First-principles data

With HSE06 with r²SCAN's spin-orbit shift, we obtain for a bilayer with WSe2 on top of MoSSe a computed energy gap of the bottom layer of 1.938 eV and a computed energy gap of the top layer of 1.720 eV.